Simulation summary

Au2H6Li (P321, trigonal) by PET-OMat-S (machine-learned potential) → elastic stiffness coefficient c44 27.49 GPa, polycrystalline Poisson's ratio ν (Hill average) 0.279, polycrystalline longitudinal sound velocity 3.234 km/s, v_t (polycrystal) 1.791 km/s, θ_D from the mean sound velocity 281.1 K
Ir3Co2Al5 (C2/m) by PBE → ⟨d_NN⟩ (Ir site, 8-fold coordination) 2.574 Å